Computed values

1. CH4 on bare silicon(111), (2×2) with adatoms and rest atoms, molecularly adsorbed at 0.65 per nm²: HSE06-D3//r2SCAN+rVV10 (remark: the same calculation in r2SCAN+rVV10 missed its lab check) adsorption energy (negative if bound) -0.23 eV
2. MoO2Cl2 on GaN(10-10) with every top Ga capped by one NH2 and every top N capped by one H, molecularly adsorbed at 1.01 per nm²: r2SCAN+rVV10 (remark: not checked against measurements) adsorption energy (negative if bound) -1.74 eV